{"formula": "InGaZnO4", "sg": "P2/m", "case": "oxygen–hafnium complex (O(i)–Hf(In)), Ga and Zn ordered in rows, charge +2, spin 1/2, on the In site with 6 O at a mean 2.19 Å, about Cs symmetry, nucleus: O with 1 O at 1.32 Å and 2 In at 2.26 to 2.27 Å, part of the defect, 1.32 Å from the atom with the most spin", "xc": "r²SCAN on HSE06 geometries", "quadrupole coupling eQVzz/h of ¹⁷O [MHz]": 15.0, "net spin on the atom (in its Voronoi cell) [electrons]": 0.366}
{"formula": "ZnMe2 adsorbed on α-cristobalite SiO2(101) with 4.9 single silanols per nm²", "case": "coverage 0.61 per nm², intact", "xc": "r²SCAN+rVV10", "remark": "this method missed its lab check", "adsorption energy (negative if bound) [eV]": -0.57}